DFT results

According to r²SCAN, PdCaLiF6 (P4_2nm, tetragonal) has a magnetization of 0.099 T.
At the r²SCAN level, Ir2VMg (P4/mmm, tetragonal) shows a magnetization of 0.13 T and a Fermi-level spin polarization of 21 %.
At the r²SCAN level, Ta3MnFe8 (R3m) shows a magnetization of 1.45 T and a Fermi-level spin polarization of 12 %.
At the r²SCAN level, Cr2Ce5S12 (C2/m, monoclinic) shows a magnetization of 0.21 T and a Fermi-level spin polarization of 100 %.
According to r2SCAN+U, Li2NiP2O8 (Cm, monoclinic) has a magnetization of 0.34 T and a Fermi-level spin polarization of -98 %.
At the r2SCAN+U level, PbNiSe2O8 (R-3, rhombohedral) shows a magnetization of 0.15 T.
At the r2SCAN+U level, PuTl2LiBr6 (P2_1/c, monoclinic) shows a magnetization of 0.18 T.
According to r²SCAN, Ti5Sb (P-62m) has a magnetization of 0.004 T and a Fermi-level spin polarization of -9 %.
At the r²SCAN level, Ni3Fe13 (Amm2, orthorhombic) shows a magnetization of 2.41 T and a Fermi-level spin polarization of -60 %.
According to r²SCAN, YbS2 (P-1) has a magnetization of 0.088 T and a Fermi-level spin polarization of -96 %.
According to r²SCAN, RuTiAs (Ima2, orthorhombic) has a magnetization of 0.080 T and a Fermi-level spin polarization of 1 %.
At the r2SCAN+rVV10 level, EuRb2Br5 (Pnma, orthorhombic) shows a magnetization of 0.26 T.